DFT results

According to r2SCAN+U, Mn2F5 (C2221) has a mass per unit volume of 3.96 g/cm³ and an energy relative to competing phases of 6 meV atom⁻¹. In the lab, Mn2F5 (phase not stated) shows a density of 3.86 g/cm³ (powder, directly measured, not X-ray).

At the PBE level, Ga2Co3Zr3Si (Amm2) shows a mass per unit volume of 7.43 g/cm³, an energy relative to competing phases of 31 meV atom⁻¹, a cohesive energy per atom of 5.46 eV/atom and an electronic density of states at the Fermi level N(EF) of 0.66 per eV per atom.

According to PBE, RbAu (Pm-3m) has a mass per unit volume of 6.35 g/cm³, an energy relative to competing phases of -13 meV atom⁻¹ and a cohesive energy per atom of 2.18 eV/atom. As measured, it has a density of 6.78 g/cm³ (CsCl type).

At the r2SCAN level, copper tungsten selenide (I-42m) shows a mass per unit volume of 5.99 g/cm³, an energy relative to competing phases of -33 meV atom⁻¹ and a cohesive energy per atom of 4.10 eV/atom.

At the r2SCAN+U level, ReMnCl6 (R3) shows a mass per unit volume of 3.89 g/cm³ and an energy relative to competing phases of 38 meV atom⁻¹.

According to optB86b-vdW, Pt3Te2Se4 (P3m1) has a mass per unit volume of 9.74 g/cm³, an energy relative to competing phases of 15 meV atom⁻¹ and an electronic density of states at the Fermi level N(EF) of 0.37 per eV per atom.

At the r2SCAN+rVV10 level, pyrochroite manganese(II) hydroxide (P-3m1) shows a mass per unit volume of 3.41 g/cm³, an energy relative to competing phases of 3 meV atom⁻¹ and a cohesive energy per atom of 4.18 eV/atom. When it is measured, the density is 3258 kg/m³, or 3.258 g/cm³ (trigonal, 286 K).

At the r2SCAN level, GaMgYb (Pnma) shows a mass per unit volume of 6.40 g/cm³, an energy relative to competing phases of 25 meV atom⁻¹, a cohesive energy per atom of 2.63 eV/atom and an electronic density of states at the Fermi level N(EF) of 1.19 per eV per atom.